{"compound": "RbKMoSe4", "space_group": "P2_1/m", "method": "r²SCAN+rVV10", "shortest Mo–Se bond length [Å]": 2.31, "shortest K–Se bond length [Å]": 3.30, "shortest Rb–Se bond length [Å]": 3.49}